Zr<sub>2</sub>VS<sub>4</sub>Se<sub>2</sub> [P3m1, No. 156], 6 GPa | HSE06+D3(BJ) | calculated VBM–CBM gap: 0.00 eV